Simulation summary

According to r2SCAN+rVV10, Ga2AlN3 (Imm2) has a ΔH_f of -1.02 eV per atom.
At the r2SCAN meta-GGA level, Cu4Pd2Pt (P-1, triclinic) shows a ΔH_f of -0.13 eV per atom.